Simulation summary

Task: estimate the kinetic Monte Carlo on r2SCAN (VASP) result for O/W(110) after exposure to 1000 L of O2 at 250 K.
Answer: Θ(O) 0.99 ML

Q: What does kinetic Monte Carlo on BEEF-vdW (Quantum ESPRESSO) give for O/Rh(1 ML)/Ir(111) (30 L O2 dosed at 200 K)?
A: The Θ(O) is 0.51 ML.

Task: estimate the kinetic Monte Carlo on BEEF-vdW (Quantum ESPRESSO) result for O/Ru(1 ML)/Pt(111) (30 L O2 dosed at 400 K).
Answer: Θ(O) 0.71 ML

Q: What does kinetic Monte Carlo on PET-MAD (a learned potential) give for O/Ru(0001) after exposure to 8 L of O2 at 400 K?
A: The Θ(O) is 0.68 ML.

Q: What does kinetic Monte Carlo on the mean of r2SCAN and BEEF-vdW give for oxygen on a monolayer of Pt on Ir(111), after 30 L of O2 at 400 K?
A: The Θ(O) is 0.00 ML.

Task: estimate the kinetic Monte Carlo on BEEF-vdW (VASP) result for O/Mo(110) after exposure to 10 L of O2 at 450 K.
Answer: Θ(O) 0.64 ML

Q: What does kinetic Monte Carlo on PET-MAD (a learned potential) give for O/Pd(1 ML)/Au(111) (300 L O2 dosed at 300 K)?
A: The Θ(O) is 0.67 ML.

Task: estimate the kinetic Monte Carlo on BEEF-vdW (Quantum ESPRESSO) result for oxygen on Pt(111), after 1000 L of O2 at 350 K.
Answer: Θ(O) 0.18 ML